Formula, System, Theory, Remark, "ΔE_rem (minimum over sites found, any ligands supplied by the surface) [eV]"
initially bare a-InGaZnO4 after replacement of 1.7 O/nm² with F (2 F per O replaced), "removal of one surface atom as ZnF2(g), 1.16 nm^2 surface supercell", r2SCAN+rVV10, not checked against measurements; an upper bound; one patch of a glass that a learned potential made, 4.23
"H-adsorbed Si(100) (θ = 1.7 H/nm², clean starting surface: p(2×2), buckled dimers)", "removal of one surface atom as SiH(g), 1.18 nm^2 surface supercell", rev-vdW-DF2//r2SCAN+rVV10, not checked against measurements; an upper bound, 6.32